DFT results

HSE06-D3(BJ) on r²SCAN+rVV10 geometries predicts that a bilayer of GaSe-type Ga2SSe (Se-Ga-Ga-S from the bottom) on GaSe sliding from AbbA BccB to AbbA CaaC stacking (sites lettered from the bottom, anions in capitals, strained to a common lattice) (remark: not checked against measurements) has a change in the potential step ΔV = V(vacuum above) − V(vacuum below) of 32.4 mV and an out-of-plane 2D switchable polarisation (magnitude of ΔPz/2) of 0.143 pC/m.